Simulation summary

GGA-PBE gives monoclinic Ti3Se2O4 (C2) ((001) biaxial strain, ε = +3%) a calculated lowest direct bandgap of 1.367 eV. GGA-PBEsol gives layered LiNiO2 (R-3m) (on the lattice of LiMoO2) a mean nearest-neighbour (NN) spacing of 2.019 Å and an average Ni-site bond length (6 nearest neighbors) of 1.952 Å. GGA-PBE predicts that trigonal GeSc4Te7 (P-3m1) (remark: doubtful: it includes the strain energy of another functional's geometry) has a ΔEf of -0.99 eV per atom. GGA-PBE predicts that rhombohedral GaAlAsBi (R3m) ((11-20) biaxial strain, ε = +1%) has a density of states N(E) averaged over approximately EF ± 0.2 eV of 0.102 states/eV per atom, an E(ε) − E(0) of 1.509 meV atom⁻¹ and a mean biaxial stress (tension positive) of 0.877 GPa.